With HSE, we obtain for Sn3Mn2O8 (31-1) (space group C2/m, monoclinic) (top layer O, then SnO2, from the bulk band edges) an electron affinity χ of 4.42 eV.

With r²SCAN, we obtain for B1 CsF (110) (top layer a half-occupied layer of CsF, then CsF, from the bulk band edges) an IP of 5.79 eV.